Task: estimate the rev-vdW-DF2 result for the (11-20) surface of CaAu2Al (space group R-3m) (6.7 Å film).
Answer: calculated band gap 0.00 eV

Task: estimate the HSE06 hybrid DFT result for AgScCs2F6(110) surface (space group Fm-3m) (thickness t = 6.3 Å).
Answer: calculated band gap 5.03 eV

Q: What does HSE06 hybrid DFT give for a (001) slab of PaCl4 (protactinium(IV) chloride) (space group I41/amd) (thickness t = 9.4 Å)?
A: The calculated band gap is 2.06 eV.

Task: estimate the HSE06 hybrid DFT result for a (100) film of Rb2NaMnF6 (about 12 Å thick, with Cl for the outermost F).
Answer: calculated band gap 2.20 eV

Q: What does HSE06 hybrid DFT give for the (100) surface of W2NiP3 (space group C2/m) (12.1 Å film)?
A: The calculated band gap is 0.00 eV.

Q: What does PBEsol+DMFT give for FeMn2As (space group F-43m)?
A: The calculated band gap is 0.00 eV.

Q: What does M11 give for AgLiCs2BrCl3 (space group Pmm2)?
A: The calculated band gap is 8.49 eV.

Task: estimate the r2SCAN+rVV10 result for PbBa2F6 (space group Immm).
Answer: calculated band gap 5.26 eV

Task: estimate the HSE06 hybrid DFT result for VLa2MgO6 (space group R-3).
Answer: calculated band gap 2.80 eV

Q: What does HSEsol give for the (11-20) surface of Rb2NaRhCl6 (space group P-3m1) (10.4 Å film)?
A: The calculated band gap is 3.13 eV.

Q: What does r2SCAN+SOC give for ordered Sn0.25Si0.25Ge0.5 (space group P-3m1)?
A: The calculated band gap is 0.00 eV.

Task: estimate the HSE03 result for AlGa2Ta(100) surface (space group I4/mmm) (thickness t = 7.6 Å).
Answer: calculated band gap 0.00 eV